formula & space group & system & functional & calculated smallest direct gap [eV] \\
\hline
trigonal K6O2Se & P-31m, no. 162 & (11-20) surface, 13.8 Å thin film & GGA-PBEsol & 0.874 \\